DFT results

We ran r2SCAN on Sc5ZnSn3 (No. 193) and found that its permittivity at 633 nm (ε1) is 1.7 and its permittivity at 633 nm (ε2) is 18.
When ScHf4Zr3N8 (No. 166) is calculated with r2SCAN, the permittivity at 633 nm (ε1) is -13 and the permittivity at 633 nm (ε2) is 1.6.